rhombohedral Mg<sub>3</sub>Ga<sub>2</sub>O<sub>6</sub> (space group R3m); evGW0@r2SCAN; computed smallest direct gap 4.913 eV
orthorhombic Cu<sub>3</sub>Al<sub>5</sub> (space group Fmm2); DFT (r2SCAN); resistivity at 300 K 6.3 μΩ cm